Simulation summary

Task: estimate the r²SCAN+rVV10 result for a 2-atom Mo cluster on monolayer MoS2 (remark: this method missed its lab check; reactions weren't searched for, so a lower one may exist).
Answer: energy of the configuration with broken surface bonds relative to the lowest-energy intact one -2.84 eV

Q: What does ωB97M-V/SMD//B3LYP-D4 with no outer waters and a literature proton hydration energy give for the acid dissociation [Hg(H2O)6]²⁺ ⇌ [Hg(OH)(H2O)2]⁺ + 3 H2O + H⁺ in water (remark: this method missed its lab check; the method's mean absolute error on like measurements is 4.1 log units)?
A: The −log₁₀ Ka (T = 25 °C) is -1.0 and the standard-state reaction Gibbs free energy (25 °C) is -5.9 kJ mol⁻¹.

Q: What does harmonic transition-state theory on optB88-vdW//rev-vdW-DF2 give for Mo(NH)(OH)Cl2_ads → Mo(NH)Cl2_ads + OH_ads on Mo2N(001) (β phase, Mo/N surface termination) (remark: the same calculation in rev-vdW-DF2 missed its lab check on barriers; the program warned about an electronic state)?
A: The decadic logarithm of the forward rate coefficient in s⁻¹ at 200 °C is 1.3, the decadic logarithm of the forward rate coefficient in s⁻¹ at 300 °C is 3.4, the decadic logarithm of the forward rate coefficient in s⁻¹ at 400 °C is 4.9 and the log10(k_rev/s⁻¹) at 300 °C, per site at unit coverages is 9.3.

Task: estimate the transition-state theory on optB88-vdW//r²SCAN+rVV10 result for the reaction Hf(NO3)4 → HfN4O12* (with its ring open) at a full inhibitor layer of acetic acid (bound by AcOH → C2H3O2* + ½ H2; 7.6 per nm²) on bare (0001) face of ruthenium (surface cell area 1.57 nm², p = 10 Pa) (remark: not checked against measurements; a product has no bond to the surface, and might desorb; an inhibitor lifts off the surface, over an unknown barrier; includes a rearrangement of the surface; the inhibitors move aside, over an unknown barrier; with estimated vibrations).
Answer: decadic logarithm of the reverse reaction rate constant, k in s⁻¹, at 250 °C -5.7

Q: What does r²SCAN+rVV10 give for AlH3(NMe3) adsorbed on bare NiAl(110) (molecular adsorption, coverage 1.08 nm⁻²)?
A: The d_min(Al_ads-Ni_surf) is 2.41 Å, the d_min(H_ads-Ni_surf) is 1.53 Å, the largest-magnitude change in Al-H bond length on adsorption (signed) is 0.247 Å and the largest-magnitude change in Al-N bond length on adsorption (signed) is 0.028 Å.

Q: What does r²SCAN give for Mo (space group #229) ((111) biaxial tension, equal in-plane strains, zero out-of-plane normal stress) (remark: past the first instability in r2SCAN)?
A: The volumetric strain under a biaxial strain of 18% is 24.9 %, the volumetric strain under a biaxial strain of 20% is 28.0 %, the volumetric strain under a biaxial strain of 22% is 31.1 % and the volumetric strain under a biaxial strain of 24% is 34.3 %.

Task: estimate the scalar-relativistic r²SCAN result for an isolated neutral Xe–Lu atom pair (collision: head-on, energy: CM frame, electronic state: lowest found) (remark: not checked against measurements).
Answer: distance of closest approach r0 at E = 1 eV 2.656 Å, distance of closest approach r0 at E = 3 eV 2.319 Å, distance of closest approach r0 at E = 10 eV 1.951 Å, distance of closest approach r0 at E = 30 eV 1.624 Å, distance of closest approach r0 at E = 100 eV 1.282 Å and distance of closest approach r0 at E = 300 eV 1.000 Å

Task: estimate the r²SCAN ΔSCF on r²SCAN+rVV10 geometries result for an N atom (bonded to 2 H and N; accepting an H bond from O, donating an H bond to O) of intact adsorbed N2H4 on amorphous HfO2 surface at a coverage of 6.7 OH per nm² (surface coverage 0.84 nm⁻²) (remark: its lab check passed, but had no case like this; one small patch, and a learned potential made the glass).
Answer: N 1s XPS peak position on a binding-energy scale zeroed at the adsorbate-free surface's vacuum level and calibrated with one measured line 405.43 eV

Task: estimate the r²SCAN-D4//ωB97X-D3(BJ) result for the gas-phase reaction e + VH → H⁺ + V + 2e (remark: not checked against measurements; a ground state's spin is unsure).
Answer: thermochemical threshold at 0 K 16.67 eV

Task: estimate the TASK on r²SCAN geometries result for Ga-doped 4H-SiC (P6₃mc, 1.3×10²¹ cm⁻³, 2.78% of Si sites substituted) (periodically repeated neutral dopants, h site coordinated by 4 C, r2SCAN lattice constants of the pristine host, site symmetry 3m, no SOC) (remark: not checked against measurements; another form is close in energy, and other methods may prefer it).
Answer: E_VBM − EF 0.171 eV and height of the conduction-band minimum (CBM) above the Fermi energy 3.063 eV

Task: estimate the transition-state theory on r²SCAN+rVV10 result for the etch step H2O2(g) → H2O (near the surface, with no covalent bond to it) + O (on a further Si and a further Si), with the surface's Si-Si parted (the first reaction of H2O2 near the Si-Ge back bond of (*Ge)2(*GeH)SiH; Ge in place of three of the site's Si neighbours) on Si(100)-(2×1), with one H on each dimer atom (1.18 nm² cell) (remark: this method missed its lab check on barriers; another bond may react more easily).
Answer: log10 of the reaction rate per free site (s⁻¹) from the gas at 1 Torr and 25 °C -5.1, log10 of the reaction rate per free site (s⁻¹) from the gas at 1 Torr and 250 °C -1.9, log10 of the reaction rate per free site (s⁻¹) from the gas at 1 Torr and 600 °C 0.0, log10 k_ads→TS (s⁻¹) at 25 °C, adsorbed state as reactant 0.6, log10 k_ads→TS (s⁻¹) at 250 °C, adsorbed state as reactant 5.5 and log10 k_ads→TS (s⁻¹) at 600 °C, adsorbed state as reactant 8.2

Task: estimate the transition-state theory on rev-vdW-DF2//r²SCAN+rVV10 result for the reaction [C2H3O2]* + WCl5 → Cl* + [C2H3O2]WCl4* at a full inhibitor layer of acetic acid (bound by AcOH → C2H3O2* + ½ H2; 5.6 per nm²) on bare TiN(100) (1.78 nm² cell, gas at 10 Pa) (remark: not checked against measurements; an unconfirmed saddle; each molecule is taken to wait as the bound ion; in the adsorbed product the ligand only bridges to the surface; with estimated vibrations).
Answer: decadic logarithm of the reverse reaction rate constant, k in s⁻¹, at 400 °C 10.4